formula	symmetry	case	functional	remark	result
gas-phase dissociation CrO2(NEtMe)2 → CrO(NEtMe)2 + O	-	-	B2GP-PLYP-D3(BJ)//ωB97X-D3(BJ)	not checked against measurements; the double hybrid and the other functionals disagree; spin-contaminated	D_0 6.76 eV
MoCl5 adsorbed on Si(100)-(2×1), with one F on each dimer atom	-	coverage 0.85 per nm², intact	r2SCAN+rVV10	at best metastable, as a reacted form is lower in r2SCAN+rVV10	distortion energy of the surface on adsorption 0.20 eV; molecular deformation energy on adsorption 0.20 eV; interaction term of the adsorption energy, with adsorbate and surface in their deformed geometries -1.09 eV; dispersion component of the adsorption energy from the nonlocal correlation functional -0.54 eV; adsorption-induced change in zero-point energy 0.03 eV; highest-frequency harmonic mode of the adsorbate 458 cm^-1
amorphous 3:1:1 indium-gallium-zinc oxide	-	In atom (with a share of the trapped electrons; neighbours O at 2.08, 2.26 and 2.45 Å; H at 2.03 Å; nearest metal Ga at 2.71 Å; 1.5 Å from the defect) at an O vacancy with one H 2.7 Å away (charge -1; as H on metal; the missing O was bonded to 2 In and 1 Ga; the metals nearest to the vacant site are In at 1.5 Å, Ga at 1.7 Å, In at 2.9 Å, Zn at 3.2 Å and In at 3.3 Å)	r2SCAN ΔSCF	not checked against measurements; a learned potential made the glass; metals trap two of the electrons, and in HSE06 such forms are almost never as stable as charge +1; includes a lasting rearrangement of the glass; without the cell's charged background, about 0.2 eV higher per unit of positive charge	ΔE$_B$(In 3d) with respect to the pristine-film In average -0.07 eV
MgO	Fm-3m	Na on Mg's site next to interstitial H, charge -1, spin 1/2, about C3v symmetry	DFT-HSE06	this charge is never the stable one	total spin population on the H atoms 0.54 electrons; total spin population on the Mg atoms 0.02 electrons; total spin population on the Na atoms 0.00 electrons; total spin population on the O atoms 0.44 electrons
one B atom on free-standing monolayer h-BN with a four-atom hole (one N and its three neighbours)	-	-	RPBE-D3(0) on r2SCAN+rVV10 geometries	barely checked against measurements	binding energy at the most stable site (relative to the free atom, positive if bound) 9.57 eV; relative stability vs an adatom on the pristine sheet at the deepest site (negative = more stable) -9.01 eV
Si$_{0.5}$Ge$_{0.5}$(100) with OH bonded to each dimer's Si and H bonded to its Ge, alternating from side to side along the dimer row	-	band of the C-H stretch of CH3 bonded to N (one mode per cell) at the reacting site after the step O-H* + Hf(NMe2)4 → O-Hf(NMe2)3* + HNMe2, 1.2 nm² per periodic cell	r2SCAN+rVV10	not checked against measurements; one random arrangement of the alloy; the product may have lower forms	infrared band strength per cell for out-of-plane polarisation 0.0 km/mol
single Co adatom on Mo(110) with Ir in a quarter of its top layer	-	-	transition-state theory on RPBE with r2SCAN+rVV10's prefactor	not checked against measurements; the added element's arrangement is assumed	single-path hopping rate in the most favourable direction at 25 °C 700 s⁻¹; single-path hopping rate in the most favourable direction at 100 °C 68000 s⁻¹; single-path hopping rate in the most favourable direction at 250 °C 1.2e+07 s⁻¹; single-path hopping rate in the most favourable direction at 400 °C 2.2e+08 s⁻¹
amorphous In-Ga-Zn oxide (In:Ga:Zn = 2:1:3)	-	In atom (with a share of the trapped electrons; neighbours O at 2.09, 2.11, 2.17, 2.29 and 2.49 Å; nearest metal In at 2.72 Å; 2.26 Å from the defect) at an O vacancy holding one H (charge -1; as H on metal; the missing O was bonded to 2 In and 2 Zn; nearest metals In at 1.4 Å, In at 2.3 Å, Zn at 2.4 Å, Zn at 3.1 Å and Zn at 3.1 Å)	DFT-r2SCAN	such values missed their lab check, which had only other elements; a learned potential made the glass; it may ionize in a larger cell; metals trap two of the electrons, and in HSE06 such forms are almost never as stable as charge +1; the sign means little, as η is near 1	¹¹⁵In NQCC (C_Q) 174 MHz; η$_Q$ 0.87
cubic diindium trioxide	-	Te atom occupying an O lattice site (Te$_\text{O}$), spin magnetic moments of 1 and 0 μB in charge states +3 and +2, respectively, metastable in charge state +3	DD-r2SCAN	it has rearranged away from the named sites; one charge is never the lowest (negative U); one vibration describes it poorly; such barriers missed their lab check, and real ones can be far lower	classical electron capture barrier at charge +3 from the configuration coordinate diagram 0.66 eV; Marcus barrier for electron capture in charge state +3 0.39 eV
cleavage of hydrogen from surface-bound CH$_3$CH$_2$CH$_2$, with CH$_3$CH$_2$CH and H both staying adsorbed, on Ni$_2$Al$_3$(10-11) terminated by aluminum	-	-	RPBE//rev-vdW-DF2	-	activation energy (E$_a$) relative to the adsorbed reactant state 1.47 eV
cobalt disilicide	Fm-3m, cubic	Ar bound to the Si vacancy, Ar adjacent to 4 Co and 6 Si	DFT-r2SCAN	-	Ar LVM energy (lowest of 3 modes, fixed host) 24 meV; energy quantum of the second-highest of the three localised argon vibrations with the host held fixed 24 meV; highest vibrational mode energy ħω of Ar (host atoms fixed) 24 meV
reaction AlCpI2* → AlCpI* + I* on Al/Co-terminated CoAl(110)	-	-	harmonic transition-state theory on RPBE//rev-vdW-DF2	a bond is so stretched that an adsorbate may be little more than its pieces; an adsorbate's ring lies on the surface, and has nearly left its metal; close to its periodic image, so may depend on the cell's size	log10(k$_f$/s⁻¹) at 200 °C 8.7; log10(k$_f$/s⁻¹) at 300 °C 9.4; log10(k$_f$/s⁻¹) at 400 °C 9.8